| Formula | System | Functional | Remark | Result |
|---|---|---|---|---|
| Cl-terminated Si(100)-(2×1), one Cl per surface dimer atom | reaction Hf(NEtMe)4 → Hf(NEtMe)3* + NEtMe* (opening one of the surface's Si-Si bonds; Hf(NEtMe)4 = tetrakis(ethylmethylamido)hafnium), 1.18 nm² supercell | optB88-vdW//r2SCAN+rVV10 | r2SCAN+rVV10 missed its lab check on barriers; a higher saddle may lie on the way; a lower path may exist; crowded by its periodic images | transition-state energy (relative to the separated reactants) 2.10 eV |
| clean Ru(0001) | reaction Ru(tmm)(CO)3 → Ru(tmm)(CO)2* + CO* (Ru(tmm)(CO)3 = tricarbonyl(trimethylenemethane)ruthenium) at a full inhibitor layer of imidazole (bound by imidazole → C3H3N2* + ½ H2; 4.4 per nm²), less one molecule per cell,, 1.57 nm² supercell | rev-vdW-DF2//r2SCAN+rVV10 | not checked against measurements; the inhibitors move aside, over an unknown barrier; the top may be a constrained point on the way into the layer | transition-state energy (relative to the separated reactants) 0.61 eV; shift of the transition-state energy by the inhibitor (inhibited less uninhibited surface, each at its best site) 3.95 eV |
| bare Mo(110) | reaction C8H20NSi* + H2 → SiMe2(nBu)(NMe2) + H* at a full inhibitor layer of butyl(dimethylamino)dimethylsilane (bound by SiMe2(nBu)(NMe2) → SiC8H20N* + ½ H2; 2.0 per nm²), 1.54 nm² cell | optB88-vdW//r2SCAN+rVV10 | r2SCAN+rVV10 missed its lab check on layers' densities and losses; a barrierless path may exist; a higher saddle may lie on the way | transition-state energy (relative to the separated reactants) 0.14 eV; largest barrier from a minimum on the path itself 1.35 eV |
| bare TiN(100) surface | reaction GaCl3 → GaCl2* + Cl* at a full inhibitor layer of butanethiol (bound by BuSH → C4H9S* + ½ H2; 5.6 per nm²), 1.78 nm² supercell | optB88-vdW//r2SCAN+rVV10 | not checked against measurements; from a constrained structure, not a true saddle; the inhibitors move aside, over an unknown barrier; the reference layer relaxed to a lower form; the top may be a constrained point on the way into the layer | transition-state energy (relative to the separated reactants) 1.01 eV; shift of the transition-state energy by the inhibitor (inhibited less uninhibited surface, each at its best site) 4.07 eV |